DFT results

When HfSi (Pnma) (0.2 at.% excess Hf) is calculated with PBEsol + transition-state theory with r2SCAN vibrations (remark: the same calculation in r2SCAN missed its lab check on diffusion in compounds; a lower path may exist), the Arrhenius activation energy of the c-axis mass-transport diffusion coefficient of Si (not the tracer coefficient) at 300 °C is 3.54 eV, the log₁₀ of the c-axis Si diffusivity for net mass transport (not the tracer diffusivity) in cm²/s at 100 °C is -50.6, the log₁₀ of the c-axis Si diffusivity for net mass transport (not the tracer diffusivity) in cm²/s at 300 °C is -33.9 and the log₁₀ of the c-axis Si diffusivity for net mass transport (not the tracer diffusivity) in cm²/s at 400 °C is -29.3.

When TiSi2 (Cmcm, #63) (0.2 at.% excess Si) is calculated with RPBE + transition-state theory with r2SCAN vibrations (remark: the same calculation in r2SCAN missed its lab check on diffusion in compounds; leaves out a mechanism that could be faster; a lower path may exist), the Arrhenius activation energy of the c-axis mass-transport diffusion coefficient of Si (not the tracer coefficient) at 300 °C is 1.47 eV, the log₁₀ of the c-axis Si diffusivity for net mass transport (not the tracer diffusivity) in cm²/s at 100 °C is -21.2, the log₁₀ of the c-axis Si diffusivity for net mass transport (not the tracer diffusivity) in cm²/s at 300 °C is -14.2 and the log₁₀ of the c-axis Si diffusivity for net mass transport (not the tracer diffusivity) in cm²/s at 400 °C is -12.3.

We ran RPBE + transition-state theory with r2SCAN vibrations on ZrSi2 (Cmcm) (0.2 at.% excess Si) (remark: the same calculation in r2SCAN missed its lab check on diffusion in compounds; a lower path may exist) and found that its Arrhenius activation energy of the b-axis net-transport diffusion coefficient (not the tracer one) of Si at 300 °C is 3.04 eV, its lg D of Si parallel to b at 100 °C, mass-transport diffusivity rather than tracer diffusivity, D in cm² s⁻¹ is -40.2, its lg D of Si parallel to b at 300 °C, mass-transport diffusivity rather than tracer diffusivity, D in cm² s⁻¹ is -25.9 and its lg D of Si parallel to b at 400 °C, mass-transport diffusivity rather than tracer diffusivity, D in cm² s⁻¹ is -21.9.

We ran r2SCAN + transition-state theory with r2SCAN vibrations on OsSi (Pm-3m, #221) (0.2 at.% excess Si) (remark: this method missed its lab check on diffusion in compounds; uses lower magnetic states in which it wasn't relaxed; a lower path may exist) and found that its activation energy for net-transport (not tracer) diffusion of Si at 300 °C is 3.81 eV, its log10 of the mass-transport (non-tracer) diffusion coefficient of Si in cm²/s at 100 °C is -49.8, its log10 of the mass-transport (non-tracer) diffusion coefficient of Si in cm²/s at 300 °C is -31.9, its log10 of the mass-transport (non-tracer) diffusion coefficient of Si in cm²/s at 400 °C is -26.9, its D0 of Si for net transport (not tracer diffusion) is 40 cm²/s and its ΔV* for Si diffusion (net transport, not tracer) is 1.72 atomic volumes.

When CoSi (P2_13, #198) (stoichiometric crystal) is calculated with PBEsol + transition-state theory with r2SCAN vibrations (remark: the same calculation in r2SCAN missed its lab check on diffusion in compounds; a lower path may exist), the activation energy for net-transport (not tracer) diffusion of Si at 300 °C is 2.93 eV.

We ran r2SCAN + transition-state theory with r2SCAN vibrations on RuSi (Pm-3m, #221) (0.2 at.% excess Si) (remark: this method missed its lab check on diffusion in compounds; a lower path may exist) and found that its activation energy for net-transport (not tracer) diffusion of Si at 300 °C is 2.84 eV, its log10 of the mass-transport (non-tracer) diffusion coefficient of Si in cm²/s at 100 °C is -35.9, its log10 of the mass-transport (non-tracer) diffusion coefficient of Si in cm²/s at 300 °C is -22.5, its log10 of the mass-transport (non-tracer) diffusion coefficient of Si in cm²/s at 400 °C is -18.8, its D0 of Si for net transport (not tracer diffusion) is 300 cm²/s and its ΔV* for Si diffusion (net transport, not tracer) is 1.57 atomic volumes.

We ran PBEsol + transition-state theory with r2SCAN vibrations on PdSi (Pnma, #62) (stoichiometric crystal) (remark: the same calculation in r2SCAN missed its lab check on diffusion in compounds; a lower path may exist) and found that its -d ln D/d(1/kBT) at 300 °C, D being the net-transport (not tracer) diffusivity of Si along a is 2.20 eV, its base-10 logarithm of the net-transport diffusion coefficient of silicon along [100], as distinct from its tracer value, in cm²/s at 100 °C is -31.1, its base-10 logarithm of the net-transport diffusion coefficient of silicon along [100], as distinct from its tracer value, in cm²/s at 300 °C is -20.7 and its base-10 logarithm of the net-transport diffusion coefficient of silicon along [100], as distinct from its tracer value, in cm²/s at 400 °C is -17.8.

When Pd2Si (P-62m) (stoichiometric crystal) is calculated with r2SCAN + transition-state theory with r2SCAN vibrations (remark: this method missed its lab check on diffusion in compounds; a lower path may exist; may depend on the cell's size; the crystal distorts easily, so it may depend on the cell), the Ea(Si, ⊥ c, 300 °C) for net transport, non-tracer is 3.07 eV and the activation volume of the non-tracer, net-transport diffusivity of Si within the ab plane is 1.51 atomic volumes.

We ran RPBE + transition-state theory with r2SCAN vibrations on YSi (Cmcm, #63) (0.2 at.% excess Si) (remark: the same calculation in r2SCAN missed its lab check on diffusion in compounds; a lower path may exist) and found that its Arrhenius activation energy of the b-axis net-transport diffusion coefficient (not the tracer one) of Si at 300 °C is 2.01 eV, its lg D of Si parallel to b at 100 °C, mass-transport diffusivity rather than tracer diffusivity, D in cm² s⁻¹ is -32.6, its lg D of Si parallel to b at 300 °C, mass-transport diffusivity rather than tracer diffusivity, D in cm² s⁻¹ is -23.1 and its lg D of Si parallel to b at 400 °C, mass-transport diffusivity rather than tracer diffusivity, D in cm² s⁻¹ is -20.5.

When CaSi2 (R-3m, #166) (0.2 at.% excess Si) is calculated with PBEsol + transition-state theory with r2SCAN vibrations (remark: the same calculation in r2SCAN missed its lab check on diffusion in compounds; a lower path may exist), the Arrhenius activation energy of the c-axis mass-transport diffusion coefficient of Si (not the tracer coefficient) at 300 °C is 4.93 eV, the log₁₀ of the c-axis Si diffusivity for net mass transport (not the tracer diffusivity) in cm²/s at 100 °C is -65.3, the log₁₀ of the c-axis Si diffusivity for net mass transport (not the tracer diffusivity) in cm²/s at 300 °C is -42.1 and the log₁₀ of the c-axis Si diffusivity for net mass transport (not the tracer diffusivity) in cm²/s at 400 °C is -35.7.

When NbSi2 (P6_222, #180) (0.2 at.% excess Nb) is calculated with r2SCAN + transition-state theory with r2SCAN vibrations (remark: this method missed its lab check on diffusion in compounds; a lower path may exist), the Arrhenius activation energy of the c-axis mass-transport diffusion coefficient of Si (not the tracer coefficient) at 300 °C is 1.66 eV, the log₁₀ of the c-axis Si diffusivity for net mass transport (not the tracer diffusivity) in cm²/s at 100 °C is -26.8, the log₁₀ of the c-axis Si diffusivity for net mass transport (not the tracer diffusivity) in cm²/s at 300 °C is -18.8, the log₁₀ of the c-axis Si diffusivity for net mass transport (not the tracer diffusivity) in cm²/s at 400 °C is -16.7, the D0 of Si for net transport (not tracer), ∥ c is 6e-05 cm²/s and the c-axis diffusion activation volume of Si for net transport, not tracer diffusion is 0.26 atomic volumes.

When Zr2Si (I4/mcm, #140) (0.2 at.% excess Si) is calculated with PBEsol + transition-state theory with r2SCAN vibrations (remark: the same calculation in r2SCAN missed its lab check on diffusion in compounds; a lower path may exist), the Ea(Si, ⊥ c, 300 °C) for net transport, non-tracer is 3.66 eV, the log10[D_Si (cm² s⁻¹)] for net mass transport, not tracer diffusion, at 100 °C, ⊥ c is -51.2, the log10[D_Si (cm² s⁻¹)] for net mass transport, not tracer diffusion, at 300 °C, ⊥ c is -34.0 and the log10[D_Si (cm² s⁻¹)] for net mass transport, not tracer diffusion, at 400 °C, ⊥ c is -29.2.

When W5Si3 (I4/mcm) (0.2 at.% excess W) is calculated with RPBE + transition-state theory with r2SCAN vibrations (remark: the same calculation in r2SCAN missed its lab check on diffusion in compounds; leaves out a mechanism that could be faster; a lower path may exist), the Arrhenius activation energy of the c-axis mass-transport diffusion coefficient of Si (not the tracer coefficient) at 300 °C is 1.40 eV, the log₁₀ of the c-axis Si diffusivity for net mass transport (not the tracer diffusivity) in cm²/s at 100 °C is -23.0, the log₁₀ of the c-axis Si diffusivity for net mass transport (not the tracer diffusivity) in cm²/s at 300 °C is -16.4 and the log₁₀ of the c-axis Si diffusivity for net mass transport (not the tracer diffusivity) in cm²/s at 400 °C is -14.6.